| Compound | Symmetry | System | Theory | Remark | Result |
|---|---|---|---|---|---|
| WSeCl$_3$ | C2/m, monoclinic | - | HSE | - | magnetic moment per atom 0.0 Bohr magnetons per atom |
| alpha-CdSO4 | - | - | r²SCAN | - | magnetic moment per atom 0.0 Bohr magnetons per atom |
| Sr$_3$TaSb$_3$O | Pnma, orthorhombic | temperature: 600, carriers: holes, doping: 19 | phonons at Γ and the response to a field (r2SCAN+rVV10) | - | static dielectric constant ε$_s$ (AMSET input) 12.9; effective polar phonon frequency in energy units 20 meV |
| Sr$_2$Ga$_2$O$_5$ | Pbam, orthorhombic | - | r²SCAN | - | heat of formation -2.5 eV/atom |
| Sr$_2$MgGe$_2$O$_7$ | P-42$_1$m, tetragonal | - | HSE | - | heat of formation -2.5 eV/atom |
| Rb3Au3Sb2 | R-3m | - | r²SCAN | - | heat of formation -0.6 eV/atom |
| MgMo$_2$O$_4$ | Fd-3m, cubic | temperature: 300, mass of: Mg, mass: 89.0 | Boltzmann equation in r2SCAN+U, with Mg's mass set to 89 | without scattering by spins | directionally averaged κ$_L$ at room temperature from the r2SCAN+U phonon BTE with one element's mass altered 27.24 W/mK; maximum directional κ$_{lat}$ at room temperature from the phonon BTE with r²SCAN+U force constants and an artificial mass for one element 27.24 W/mK; r2SCAN+U BTE phonon thermal conductivity κ$_{ph}$ in the direction of poorest heat conduction at room temperature, with one element's atomic mass changed 27.24 W/mK; ratio of κ$_{ph}$ in the most conductive direction to that in the least conductive at room temperature with one element assigned a different mass (BTE, r2SCAN with Hubbard U) 1.00; average isotopically pure lattice thermal conductivity at room temperature (BTE, r2SCAN+U, atomic mass of one element modified) 29.67 W/mK; κ$_L$ along a at room temperature (r2SCAN+U BTE, one element's mass changed) 27.24 W/mK |
| Ba$_2$Lu$_2$O$_5$ | Ima2, orthorhombic | (110)-oriented surface | r²SCAN | - | γ$_{surf}$ 1.1 J/m² |